* platinum tin oxide (PtSnO4) in I41md, No. 109, without spin polarization: r2SCAN+rVV10 calculated electronic band gap 1.3 eV
* Cu3Pt2GaIr6S16 in I-42m: DFT-HSE06 average volume per atom 18 Å^3/atom